First-principles data

SrLa2Se2F4 [I4/mmm, #139]
functional: r2SCAN+D3(BJ)
CBM effective mass: 0.54 mₑ

HfZr2S4Se2 [Cm, #8]
functional: r2SCAN+D3(BJ)
remark: doubtful
CBM effective mass: 0.63 mₑ

MgNaAgSnS4 [I-4, #82]
functional: r²SCAN
CBM effective mass: 0.26 mₑ

LaAuO3 [Ama2, #40]
functional: GGA-PBEsol
remark: doubtful
CBM effective mass: 2.71 mₑ

KLiMgS2 [I-4m2, #119]
functional: GGA-PBEsol
CBM effective mass: 0.29 mₑ

Y2Na2S2TeSe [Amm2]
functional: r²SCAN
CBM effective mass: 0.42 mₑ

KMg4Sb3 [R-3m]
functional: mTASK
CBM effective mass: 0.31 mₑ

ScAsO3 [R3m, #160]
functional: HLE16
CBM effective mass: 2.51 mₑ

AuRhF4 [Cmmm, #65]
functional: r2SCAN+D3(BJ)
CBM effective mass: 0.72 mₑ

Li2TlSbBr6 [R-3, #148]
functional: r²SCAN
remark: doubtful
CBM effective mass: 0.65 mₑ

Li4SSe [P4/mmm, #123]
functional: GGA-PBEsol
CBM effective mass: 0.37 mₑ

LaAlTa2O8 [Imm2, #44]
functional: MS1
CBM effective mass: 1.27 mₑ

MgCdAs4 [F222], 1 + 1 superlattice
functional: GGA-PBEsol
remark: doubtful
CBM effective mass: 0.14 mₑ

LiNa2BiBr6 [R3]
functional: PBEsol+D3(BJ)
CBM effective mass: 0.98 mₑ

Mg2Cd4S3Se3 [P3m1, #156]
functional: r2SCAN+D3(BJ)-ATM
CBM effective mass: 0.18 mₑ

ZrSi2C3 [Imm2, #44]
functional: GGA-PBEsol
remark: doubtful: the gap is so narrow that the bands may be inverted
CBM effective mass: 0.32 mₑ

C5P4 [R3c, #161]
functional: PBEsol+D3(BJ)
CBM effective mass: 2.42 mₑ

CaTlSeI [R3m, #160]
functional: AK13
remark: doubtful
CBM effective mass: 1.19 mₑ

CdZn2S3 [P3m1, #156], (11-20) biaxial strain, ε = +0.8%
functional: GGA-PBEsol
CBM effective mass: 0.15 mₑ

Ga3Al2BP6 [P3m1, #156]
functional: r²SCAN
CBM effective mass: 0.22 mₑ

InAlSe3 [Cc, #9]
functional: r²SCAN
CBM effective mass: 0.21 mₑ

MgHgTe2 [I-42d]
functional: r²SCAN
CBM effective mass: 0.12 mₑ

Mg4ZnO5 [Immm, #71]
functional: TM
CBM effective mass: 0.33 mₑ

PbSiTeO6 [P312, #149]
functional: GGA-PBEsol
CBM effective mass: 0.45 mₑ